Calculated properties

Task: estimate the DFT (r2SCAN) result for tetragonal Ti5Zn4Al [P4/mmm, tetragonal] (remark: doubtful; without LO-TO splitting).
Answer: highest Γ-point phonon frequency 321 cm^-1

Task: estimate the rMS-RPBEl result for P substituting for N in MnN [I4/mmm] (1 in 16).
Answer: D(E) averaged from about 0.4 eV below to about 0.4 eV above E_F 0.360 states/eV per atom, electron spin polarization in an energy window around E_F 0.58 % and largest single-site spin moment (m_max) 3.372 μ_B